Simulation summary

r2SCAN run on ordered In₁.₅Al₀.₅O₃ (R3), ε_biax = +1% in the (11-20) plane finished: energy relative to the unstrained cell = 1.796 meV/atom, mean in-plane stress, positive in tension = 2.808 GPa
PET-OMAD-S+D3(BJ) (machine-learned potential) run on Zn₇S₅Se₂ (I-4m2), sheared by +2.25% between the [001] and [100] axes finished: energy relative to the unstrained cell = 1.358 meV/atom, shear stress = 0.993 GPa
rigid-ion Morse (force field) run on ordered Ge₀.₇₅Si₀.₂₅O₂ (C2/m), -0.8% strain applied along the [100] axis finished: energy relative to the unstrained cell = 0.634 meV/atom, uniaxial stress, positive in tension = -2.830 GPa
PBEsol run on ordered Pb₃SnSe₁.₅Te₂.₅ (Amm2), ε_biax = +1% in the (001) plane finished: energy relative to the unstrained cell = 2.488 meV/atom, mean in-plane stress, positive in tension = 1.278 GPa
PBEsol run on ordered Na₀.₅Li₀.₅MoO₂ (C2/m), ε_biax = -0.8% in the (100) plane finished: energy relative to the unstrained cell = 1.974 meV/atom, mean in-plane stress, positive in tension = -3.596 GPa
MACE-MPA-0 (machine-learned potential) run on Cd₆Se₅Te (Cm), ε_biax = +2.25% in the (010) plane finished: energy relative to the unstrained cell = 5.826 meV/atom, mean in-plane stress, positive in tension = 1.335 GPa
PET-OMat-S (machine-learned potential) run on Sr₂ZrSnO₆ (I4/m), ε_biax = +1% in the (110) plane finished: energy relative to the unstrained cell = 2.641 meV/atom, mean in-plane stress, positive in tension = 3.001 GPa
rigid-ion Morse (force field) run on ordered Sn₀.₂₅Ge₀.₇₅O₂ (Pmmm), ε_biax = -1.5% in the (001) plane finished: energy relative to the unstrained cell = 9.611 meV/atom, mean in-plane stress, positive in tension = -10.53 GPa
PBEsol run on LaLuAl₂O₆ (R32), ε_biax = -1.2% in the (0001) plane (remark: doubtful) finished: energy relative to the unstrained cell = 4.856 meV/atom
PBE run on Al₆Se₇ (P2₁/m), under biaxial strain of +2% in the (100) plane, other dimensions fixed finished: energy relative to the unstrained cell = 5.321 meV/atom, mean in-plane stress, positive in tension = 1.967 GPa
LDA run on ordered Ga₀.₅Al₀.₅As₀.₅Sb₀.₅ (P3m1), +1.6% strain applied along the [0001] axis finished: energy relative to the unstrained cell = 2.550 meV/atom, uniaxial stress, positive in tension = 2.011 GPa
PBEsol run on ordered Na₀.₆Li₀.₄F (R-3m), +3% strain applied along the [0001] axis finished: energy relative to the unstrained cell = 2.490 meV/atom, uniaxial stress, positive in tension = 2.922 GPa